crystal; space group; system; functional; remark; result; measured
α-SnO; No. 129; -; MACE-MPA-0 (machine-learned potential); doubtful: it includes the strain energy of another functional's geometry; ΔHf -1.4 eV/atom; formation enthalpy -286 kJ/mol (tetragonal)
Zn4TeSe3; P-43m; -; PET-OMat-S+D3(BJ) (machine-learned potential); -; ΔHf -0.6 eV/atom; -
Ta2Ni; I4/mcm; on the lattice of Zr2Ni; DFT-PBE; -; electronic density of states near the Fermi level (within about 0.2 eV) 1.093 states/eV per atom; -
Ti4PdPt3Si4; No. 215; -; PET-MAD-S 1.6 (machine-learned potential); -; ΔHf -0.9 eV/atom; -